{"compound": "hydroxylated wurtzite ZnO(0001) (5.6 bridging OH/nm²)", "system": "band of the Zn-O stretch of OH bonded to Mo and Zn (one mode per cell) at the reacting site after the step O-H* + MoO2Cl2 → O-MoO2Cl* + HCl, 1.1 nm² cell", "method": "r2SCAN+rVV10", "remark": "such values missed their lab check in r2SCAN+rVV10; the slab has an unscreened polarization field; the product may have lower forms", "ω_harm [1/cm]": 354, "harmonic wavenumber ν̃ of the deuterated analogue (D instead of H) [1/cm]": 343}
{"compound": "α-cristobalite SiO2(101) with a single-silanol density of 4.9 nm⁻²", "system": "band of the Si-O stretch of OH bonded to Hf and Si (one mode per cell) at the reacting site before the step O-HfBr3* + H2S → O-HfBr2(SH)* + HBr (earlier: HfBr4 binds at O-H and loses Br as HBr), 1.6 nm² cell", "method": "PBEsol", "remark": "such values missed their lab check in r2SCAN+rVV10; less sure, as it couples to atoms that were held", "ω_harm [1/cm]": 804}
{"compound": "alpha-Al2O3", "system": "H_i-Hf_Al complex, in its lowest form at each charge", "method": "HSE06", "remark": "not checked against measurements", "V_rel (q = 0) [Å³]": 12.7, "rate of change of formation energy with (001) in-plane biaxial tensile strain at charge 0 [meV/%]": -432, "slope of defect formation energy vs. axial tensile strain, uniaxial stress in the [100] direction, q = 0 [meV/%]": -151}
{"compound": "gas-phase proton-transfer reaction TaF5 + HBr → TaBrF4 + HF", "method": "r2SCAN-D4//ωB97X-D3(BJ)", "remark": "the same calculation in ωB97M-V missed its lab check on activation energies; the saddle lies below the separated products", "enthalpy of activation at 298 K (singlet pathway, from separated reactants) [kJ mol⁻¹]": 9.3}